## K2Ag2SeTe (P4mm)
PET-MAD-S 1.6 (machine-learned potential) results
remark: without LO-TO splitting
highest-frequency Γ mode without LO–TO splitting: 139 1/cm

## W3MoSe5Te3 (P3m1), strained +1.5% in shear between [11-20] and [0001]
rev-vdW-DF2 results
E(ε) − E(0): 0.277 meV per atom
τ: 0.267 GPa

## Ga2Al3As4Sb (R3m), +2.4% (10-10) biaxial strain
PBE results
volume per atom: 25.8 Å³/atom

## VFeP (F-43m)
AM05 results
lowest zone-center optical phonon frequency (negative if imaginary): 309.1 1/cm

## MgMnAs2 (R3m)
PET-OMat-S (machine-learned potential) results
E_form: -0.03 eV atom⁻¹

## Si2N2O (Cmc21), +2% uniaxial strain along [100]
PBEsol results
calculated smallest valence-to-conduction band gap at the same k-point: 4.657 eV

## In6AsSb5 (P3m1)
LDA results
volume per atom: 32.6 Å³/atom

## Pb3SnSeTe3 (P4/mmm), +0.5% uniaxial strain along [110]
PBEsol results
E(ε) − E(0): 0.258 meV per atom
uniaxial stress σ (positive in tension): 0.628 GPa

## 33R-SiC, uniaxial [1-100] strain of -3%
mBJ results
calculated electronic band gap: 2.48 eV
measured: unstrained SiC (33R, R3m): band gap 3.0 eV (4.2 K)

## Co2NBr (P3m1)
PET-OMat-S (machine-learned potential) results
volume per atom: 14.2 Å³/atom

## K2TaSbO6 (P4/mmm)
r2SCAN results
electron effective mass: 0.25 m0

## GeSi3 (P2/m), -0.8% (100) biaxial strain
GFN1-xTB (tight binding) results
remark: doubtful: the gap is so narrow that the bands may be crossed or inverted
calculated electronic band gap: 0.02 eV

## ZrO2 (P42/nmc), -3% biaxial strain in the (110) plane
PBE results
low-frequency dielectric constant: 45.6
measured: unstrained ZrO2 (tetragonal, P42/nmc): static permittivity 26 (ceramic, 298 K, at 100 kHz)

## KScSTe (R3m), uniaxial [11-20] strain of +1.5%
PBE results
calculated electronic band gap: 0.75 eV

## WSeTe, isolated sheet, biaxially strained in plane by +4.8%
Stillinger-Weber (force field) results
E(ε) − E(0): 55.88 meV per atom
mean in-plane 2D stress (positive = tensile): 5.010 N/m

## ZrTaWSi6 (P2), uniaxial [010] strain of +1.5%
PBEsol results
electronic DOS in a window of about ±0.2 eV centered on the Fermi energy: 0.311 states/eV per atom
E(ε) − E(0): 4.285 meV per atom
uniaxial stress σ (positive in tension): 6.083 GPa

## Al2PAs (R3m), +1.2% (0001) biaxial strain
GW (G0W0 from PBE) results
calculated smallest valence-to-conduction band gap at the same k-point: 2.783 eV

## Fe3CoPdNi (P4mm)
PBE results
total magnetic moment per atom: 1.84 μB/atom

## Rh3Pt (Imm2)
PBEsol results
electronic DOS in a window of about ±0.2 eV centered on the Fermi energy: 1.833 states/eV per atom
⟨v_F⟩: 3.109 10⁵ m/s

## OsCoNiSi6 (P3m1)
MACE-MPA-0 (machine-learned potential) results
polycrystalline shear modulus in the Voigt-Reuss-Hill approximation: 31.30 GPa
Young's modulus (Voigt–Reuss–Hill average): 88.49 GPa
elastic stiffness c11: 210.5 GPa
elastic stiffness c12: 146.2 GPa
elastic stiffness c13: 142.1 GPa
elastic stiffness c33: 259.7 GPa

## CaCd2As2 (P-3m1)
GW (G0W0 from PBE) results
calculated electronic band gap: 0.61 eV

## VZn3 (Pm-3m), -3% (001) biaxial strain
PBEsol results
electronic DOS in a window of about ±0.2 eV centered on the Fermi energy: 0.489 states/eV per atom
⟨v_F⟩: 3.569 10⁵ m/s

## RhBi2 (P2_1/c), -1.5% (001) biaxial strain
PBEsol results
electronic DOS in a window of about ±0.4 eV centered on the Fermi energy: 0.353 states/eV per atom
E(ε) − E(0): 6.393 meV per atom
mean in-plane normal stress in the tension-positive convention: -2.823 GPa

## BaSnRu2O6 (P4/mmm)
SevenNet-l3i5 (machine-learned potential) results
lowest zone-center optical phonon frequency (negative if imaginary): -56.86 1/cm